atomic N adsorbed on bare θ-TaN(0001), ending in Ta, coverage 1.12 per nm² | vdW-DF2 (remark: the surface is metastable, as it has a lower form) | shortest bond from adsorbate N to surface Ta 2.06 Å
N adatom on a bare Ta(110) slab, coverage 0.81 per nm² | r²SCAN+rVV10 | shortest bond from adsorbate N to surface Ta 2.02 Å